Calculated properties

r²SCAN predicts that Ra2PbFeO6 (radium lead iron oxide) (space group #107) has a magnetic moment of 0.00 μB/atom. r²SCAN predicts that Co3Ga2Sn intermetallic (space group #65) has a theoretical density of 8.03 g/cc, a ΔE vs. competing phases of 47 meV/atom, an atomization energy per atom of 3.93 eV/atom and a density of states at the Fermi level of 0.65 per eV per atom. r2SCAN+rVV10 predicts that Na3VSe4 (sodium vanadium selenide) (space group #217) has a magnetic moment of 0.00 μB/atom. GGA-PBE gives Hf3Au2 intermetallic (space group #136) a cell volume per atom of 20.4 Å^3/atom. r²SCAN predicts that CaNiZn intermetallic (space group #194) has a cell volume per atom of 19.5 Å^3/atom. r²SCAN gives ScF3 (scandium fluoride) (space group #227) (nonmagnetic calculation) a formation energy per atom of -4.23 eV/atom. In the lab, ScF3 (Pm-3m) shows a formation enthalpy of -389.4 kcal/mol (298 K). r²SCAN gives Sr2CuAlO4 (strontium copper aluminum oxide) (space group #123) a magnetic moment of 0.00 μB/atom. r²SCAN gives Cs2SiF6 (space group #164) a theoretical density of 4.00 g/cc, a ΔE vs. competing phases of 7 meV/atom and an atomization energy per atom of 4.65 eV/atom. r²SCAN gives Cs2CN2 (space group C2/m) a theoretical density of 4.20 g/cc, a ΔE vs. competing phases of -265 meV/atom and an atomization energy per atom of 4.27 eV/atom. r²SCAN gives LiLuTe2 (lithium lutetium telluride) (space group #164) a calculated band gap of 1.37 eV. r²SCAN gives Ti5CrSb2 (titanium chromium antimonide) (space group #115) a cell volume per atom of 17.3 Å^3/atom. r2SCAN+U+rVV10 gives K2MnBr6 (potassium manganese bromide) (space group #87) a magnetic moment of 0.33 μB/atom.